Simulation summary

At the r2SCAN meta-GGA level, the Fe-Pt-Ag compound FePt₂Ag (P4/mmm, No. 123) shows a magnetization M of 1.00 μB per atom.
At the r2SCAN meta-GGA level, the potassium rhodium fluoride KRhF₆ (R3̄, No. 148) (-2% isotropic strain within the (101̄0) plane) shows a magnetization M of 0.25 μB per atom.
According to HSE06 hybrid DFT, L12 Pd₃Cr (Pm3̄m, No. 221) (+0.8% isotropic strain within the (001) plane) has a magnetization M of 0.17 μB per atom.
According to DD-r2SCANH, the cesium yttrium manganese chloride CsYMnCl₆ (P3̄1c, No. 163) has a magnetization M of 0.56 μB per atom.
According to DFT (PBEsol), the Hf-Co-Ni compound HfCoNi₄ (F4̄3m, No. 216) (at the lattice parameters of HfPtNi₄) has a magnetization M of 0.39 μB per atom.
According to DFT (PBEsol), Fe6TlSn (P4/mmm) has a magnetization M of 1.64 μB per atom.
At the r2SCAN meta-GGA level, the ruthenium iron phosphide RuFeP₂ (P2₁/m, No. 11) (-0.5% isotropic strain within the (001) plane) shows a magnetization M of 0.11 μB per atom.
According to r2SCAN meta-GGA, CuMoFe2Pt4 (P4/mmm) has a magnetization M of 0.92 μB per atom.
At the DFT (PBEsol) level, MnCdSSe (Pmm2, No. 25) (AFM stacking of FM (110) layers) shows a magnetization M of 0.00 μB per atom.
According to r2SCAN meta-GGA, the barium manganese osmium oxide BaMnOsO₆ (P312, No. 149) (-4.5% isotropic strain within the (0001) plane) has a magnetization M of 0.56 μB per atom.
At the DFT (PBEsol) level, the Mn-Pd compound Mn₇Pd₉ (I4/mmm, No. 139) (remark: not the ground state) shows a magnetization M of 1.93 μB per atom.
At the BEEF-vdW level, the Sc-Hf-Co compound Sc₃HfCo₄ (Pmmm, No. 47) (+0.75% isotropic strain within the (001) plane) shows a magnetization M of 0.18 μB per atom.
Experimentally, unstrained Mn3Ge (D0_22, I4/mmm) has a saturation moment per atom of 0.23 μB (298 K, composition Mn3.4Ge). At the PBEsol+SOC level, the manganese germanide Mn₃Ge (Pm3̄n, No. 223) (at the lattice parameters of Mo₃Ge) shows a magnetization M of 2.43 μB per atom.
At the vdW-DF level, NbVBr6 (Fm-3m) (at 3 GPa) shows a magnetization M of 0.25 μB per atom.
At the BEEF-vdW level, GdSH (P4/nmm, No. 129) (at p = 2 GPa) shows a magnetization M of 2.33 μB per atom.
According to DFT (PBEsol), the Ru-Co-Pt-Al compound Ru₂Co₃PtAl₆ (P4/mmm, No. 123) has a magnetization M of 0.03 μB per atom.